When FrLi3S2 [P-3m1] (+2% equibiaxial strain in (10-10)) is calculated with DFT-PBEsol (remark: without LO-TO splitting), the highest zone-center phonon frequency is 658 cm⁻¹.

We ran DFT-PBEsol on defect chalcopyrite CdGa2Se4 [I-4] (on the lattice of MnGa2Se4) and found that its computed smallest direct gap is 1.373 eV. In the lab, unstrained CdGa2Se4 (thiogallate, I-4) shows a smallest direct gap of 2.32 eV (300 K, allowed transition, optical).